We ran r2SCAN meta-GGA on Nb12SnGe3 (P-1) and found that its net magnetization is 0.00 Bohr magnetons per atom.